First-principles data

Crystal; System; Theory; Remark; Indium-115 quadrupolar coupling C_Q [MHz]
amorphous oxide of In and Zn in the atomic ratio 1:5; "In atom (bonded to 5 O; 3.68 Å from the defect) at an O vacancy holding one H (charge +1; as H on metal; the missing O was bonded to 4 Zn; nearest metals Zn at 1.9 Å, Zn at 2.0 Å, Zn at 2.1 Å, Zn at 3.1 Å and Zn at 3.1 Å)"; LAK on r2SCAN geometries; "such values missed their lab check, which had only other elements; a learned potential made the glass"; -188